DFT results

Calculations on orthorhombic barium lead selenide (BaPb4Se5) [Immm, no. 71] with PET-OMat-S (machine-learned potential) yield a volume of 31.5 Å³ per atom.